Simulation summary

Within GGA-PBEsol, the band of the Hf-H stretch of HfH bonded to five C, N and O (one mode per cell) at the reacting site after the step O-Hf(C5H5)(NMe2)2* → O-HfH(C5H5)(NMe2)* + MeN=CH2 (earlier: HfCp(NMe2)3 binds at O-H and loses NMe2 as HNMe2) on α-cristobalite SiO2(101) with 4.9 single silanols per nm² (1.6 nm² cell) (remark: not checked against measurements; the product may have lower forms) is found to have an infrared intensity (per cell, field normal to the surface) of 120 km/mol.